| Formula | Symmetry | Theory | Bulk modulus [GPa] |
|---|---|---|---|
| Sr2CaSnTe3Se | Pm | DFT (PBEsol) | 40 |
| Sr$_2$MgZn | P4mm, no. 99 | PET-OMAD-S (machine-learned potential) | 20 |
| thallium lead triiodide | R$\bar{3}$, no. 148 | DFT (r2SCAN) | 15 |
| Mg2GeSiAs4 | I-42m | DFT (PBEsol) | 59 |
| Mg$_2$Sb$_2$SeS$_3$I$_2$ | Cm, no. 8 | DFT (PBEsol) | 39 |
| ScAg2Si2 | I4/mmm | DFT (PBEsol) | 117 |
| CaNbB$_4$ | P6/mmm, no. 191 | SevenNet-0 (machine-learned potential) | 222 |
| InSiS$_3$ | C2/m, no. 12 | HSE06+D3(BJ) | 38 |
| Y$_2$PtIn | P4/mmm, no. 123 | PET-OMAD-S (machine-learned potential) | 75 |
| Sr$_2$NiAgSi$_6$ | Amm2, no. 38 | DFT (PBEsol) | 88 |
| AuHg$_2$BSe$_2$S$_2$ | Pmn2$_1$, no. 31 | DFT (r2SCAN) | 49 |
| RbIrS2 | P-3m1 | DFT (PBEsol) | 78 |